| Crystal | Case | Theory | Largest principal self-force constant with all other atoms frozen [eV/Å²] | on-site force constant along the intermediate principal axis (all other atoms fixed) [eV/Å²] | on-site force constant along the softest direction (all other atoms fixed) [eV/Å²] |
|---|---|---|---|---|---|
| 2H-molybdenum disulfide | carbon replacing sulfur paired with carbon replacing sulfur, 2H polytype, at the measured lattice, charge -1, D3h symmetry, atom: one of the defect's two C, with 1 C and 3 Mo as neighbours | r2SCAN meta-GGA | 18.8 | 18.7 | 15.0 |